DFT-PBE predicts that the (001) surface of SnGeO4 in P21/c (7.5 Å film) has a mean distance to the nearest neighbour of 1.902 Å, a distance between the film's outermost nuclei of 6.919 Å and a shortest distance between two atoms of 1.807 Å.

DFT-PBE predicts that a (001)-oriented surface of orthorhombic Hf<sub>2</sub>ZrC<sub>3</sub> in Immm, no. 71 (film thickness 5.0 Å) has a mean distance to the nearest neighbour of 2.281 Å, a distance between the film's outermost nuclei of 3.235 Å and a shortest distance between two atoms of 2.251 Å.

DFT-PBE gives the (11-20) surface of GaAlAs2 in P3m1 (4.0 Å film) a mean distance to the nearest neighbour of 2.429 Å, a distance between the film's outermost nuclei of 2.501 Å and a shortest distance between two atoms of 2.422 Å.

DFT-PBEsol predicts that a (001)-oriented surface of orthorhombic platinum monosilicide in Pnma, no. 62 (film thickness 11.8 Å) has a mean distance to the nearest neighbour of 2.405 Å, a distance between the film's outermost nuclei of 10.81 Å and a shortest distance between two atoms of 2.368 Å.

DFT-PBE gives a (111)-oriented surface of fluorite-type PtSn<sub>2</sub> (film thickness 11.3 Å) a mean distance to the nearest neighbour of 2.785 Å, a distance between the film's outermost nuclei of 9.413 Å and a shortest distance between two atoms of 2.732 Å.

DFT-PBEsol predicts that a (11-20)-oriented surface of w-boron nitride in P6<sub>3</sub>mc, no. 186 (film thickness 8.9 Å) has a mean distance to the nearest neighbour of 1.506 Å, a distance between the film's outermost nuclei of 7.549 Å and a shortest distance between two atoms of 1.414 Å.

DFT-PBEsol predicts that a (110)-oriented surface of tetragonal PtAl in P4/mmm, no. 123 (film thickness 18.1 Å) has a mean distance to the nearest neighbour of 2.623 Å, a distance between the film's outermost nuclei of 15.81 Å and a shortest distance between two atoms of 2.532 Å.

DFT-r2SCAN predicts that the (11-20) surface of alpha-AgGaO2 in R-3m (9.0 Å film) has a mean distance to the nearest neighbour of 1.961 Å, a distance between the film's outermost nuclei of 7.586 Å and a shortest distance between two atoms of 1.837 Å.

DFT-PBEsol gives a (11-20)-oriented surface of hexagonal LaCu<sub>2</sub> in P6/mmm, no. 191 (film thickness 10.7 Å) a mean distance to the nearest neighbour of 2.630 Å, a distance between the film's outermost nuclei of 8.423 Å and a shortest distance between two atoms of 2.420 Å.

PBE+D3(BJ) gives a two-dimensional crystal of tetragonal SnCuO<sub>2</sub> in P4mm, no. 99 (3 ML) a mean distance to the nearest neighbour of 2.026 Å and a height between the outermost atoms of 10.20 Å.

DFT-r2SCAN gives a (11-20)-oriented surface of trigonal In<sub>3</sub>P<sub>2</sub>As in P3m1, no. 156 (film thickness 4.2 Å) a mean distance to the nearest neighbour of 2.508 Å, a distance between the film's outermost nuclei of 2.812 Å and a shortest distance between two atoms of 2.485 Å.

DFT-PBEsol predicts that a film, in (0001) orientation, of MgAl<sub>2</sub> (parent-cubic {111} orientation, thickness of about 7 Å, with replacement of the outermost aluminum by thallium) has a mean distance to the nearest neighbour of 2.960 Å, a height between the outermost atoms of 5.540 Å and a distance from a replaced site to the nearest atom of the rest of the film of 3.255 Å.

DFT-PBEsol predicts that a (110)-oriented surface of tetragonal ordered Hf<sub>0.5</sub>Ti<sub>0.5</sub>N in P4/mmm, no. 123 (film thickness 4.4 Å) has a mean distance to the nearest neighbour of 2.103 Å, a distance between the film's outermost nuclei of 2.304 Å and a shortest distance between two atoms of 2.083 Å.

DFT-PBEsol predicts that a film, in (0001) orientation, of cobalt metal (t ≈ 8 Å, outermost Co atoms replaced with Fe) has a mean distance to the nearest neighbour of 2.439 Å, a height between the outermost atoms of 6.066 Å and a distance from a replaced site to the nearest atom of the rest of the film of 2.502 Å.

DFT-PBEsol gives the (11-20) surface of HfVN2 in P-6m2 (4.4 Å film) a mean distance to the nearest neighbour of 1.932 Å, a distance between the film's outermost nuclei of 2.968 Å and a shortest distance between two atoms of 1.852 Å.

DFT-PBE predicts that a film, in (0001) orientation, of magnesium titanium trioxide (t ≈ 9 Å, outermost Ti atoms replaced with Sn) has a mean distance to the nearest neighbour of 1.909 Å, a height between the outermost atoms of 7.558 Å and a distance from a replaced site to the nearest atom of the rest of the film of 1.901 Å.

DFT-PBE predicts that the (111) surface of Cu3Pt in Pm-3m (4.3 Å film) has a mean distance to the nearest neighbour of 2.578 Å, a distance between the film's outermost nuclei of 2.184 Å and a shortest distance between two atoms of 2.572 Å.

DFT-PBEsol predicts that the (100) surface of TaNb3N4 in Imm2 (4.4 Å film) has a mean distance to the nearest neighbour of 2.025 Å, a distance between the film's outermost nuclei of 2.928 Å and a shortest distance between two atoms of 1.977 Å.

DFT-PBE predicts that a (100)-oriented surface of tetragonal iron dichloride in P4<sub>2</sub>/mnm, no. 136 (film thickness 14.8 Å) (remark: not the ground state) has a mean distance to the nearest neighbour of 2.418 Å, a distance between the film's outermost nuclei of 14.40 Å and a shortest distance between two atoms of 2.365 Å.

DFT-r2SCAN gives a (001)-oriented surface of tetragonal elemental cadmium in I4/mmm, no. 139 (film thickness 7.2 Å) a mean distance to the nearest neighbour of 2.975 Å, a distance between the film's outermost nuclei of 5.861 Å and a shortest distance between two atoms of 2.931 Å.

DFT-r2SCAN gives a (100)-oriented surface of orthorhombic Cd<sub>2</sub>ZnTe<sub>3</sub> in Imm2, no. 44 (film thickness 6.7 Å) a mean distance to the nearest neighbour of 2.678 Å, a distance between the film's outermost nuclei of 4.941 Å and a shortest distance between two atoms of 2.580 Å.

DFT-PBEsol gives a (001)-oriented surface of rock-salt zirconium(III) nitride in Fm-3m, no. 225 (film thickness 9.1 Å) a mean distance to the nearest neighbour of 2.202 Å, a distance between the film's outermost nuclei of 6.900 Å and a shortest distance between two atoms of 2.124 Å.

DFT-PBE predicts that the (11-20) surface of In2BPSb2 in P3m1 (8.4 Å film) has a mean distance to the nearest neighbour of 2.426 Å, a distance between the film's outermost nuclei of 7.556 Å and a shortest distance between two atoms of 2.258 Å.

PBE+D3(BJ) gives a two-dimensional crystal of monoclinic LiBiCl<sub>4</sub> in C2/m, no. 12 (2 ML) a mean distance to the nearest neighbour of 2.631 Å, a height between the outermost atoms of 9.062 Å and a mean spacing of the layers of 5.933 Å.

DFT-PBE predicts that the (11-20) surface of In2CS in R3m (7.7 Å film) has a mean distance to the nearest neighbour of 2.263 Å, a distance between the film's outermost nuclei of 6.104 Å and a shortest distance between two atoms of 2.132 Å.

DFT-PBE gives the (11-20) surface of RuPdSi4 in R-3m (8.1 Å film) a mean distance to the nearest neighbour of 2.428 Å, a distance between the film's outermost nuclei of 6.327 Å and a shortest distance between two atoms of 2.358 Å.

DFT-PBEsol predicts that the (010) surface of Ru2SnSeS2 in Pc (12.0 Å film) has a mean distance to the nearest neighbour of 2.339 Å, a distance between the film's outermost nuclei of 10.81 Å and a shortest distance between two atoms of 2.198 Å.

DFT-PBE gives the (11-20) surface of ScAlSb2 in R3m (8.9 Å film) a mean distance to the nearest neighbour of 2.759 Å, a distance between the film's outermost nuclei of 7.221 Å and a shortest distance between two atoms of 2.653 Å.

DFT-PBE gives a (110)-oriented surface of cubic VPtSi in F-43m, no. 216 (film thickness 10.3 Å) (remark: doubtful) a mean distance to the nearest neighbour of 2.466 Å, a distance between the film's outermost nuclei of 8.349 Å and a shortest distance between two atoms of 2.385 Å.

DFT-r2SCAN predicts that a (010)-oriented surface of orthorhombic palladium monogermanide (film thickness 7.0 Å) has a mean distance to the nearest neighbour of 2.458 Å, a distance between the film's outermost nuclei of 5.172 Å and a shortest distance between two atoms of 2.432 Å.

DFT-PBE gives a (11-20)-oriented surface of trigonal ordered Mg<sub>0.5</sub>Zn<sub>0.5</sub>Se in P3m1, no. 156 (film thickness 8.3 Å) a mean distance to the nearest neighbour of 2.463 Å, a distance between the film's outermost nuclei of 6.728 Å and a shortest distance between two atoms of 2.395 Å.

DFT-PBEsol predicts that a (010)-oriented surface of monoclinic ordered Cd<sub>0.75</sub>Zn<sub>0.25</sub>Te in Cm, no. 8 (film thickness 4.5 Å) has a mean distance to the nearest neighbour of 2.646 Å, a distance between the film's outermost nuclei of 3.277 Å and a shortest distance between two atoms of 2.554 Å.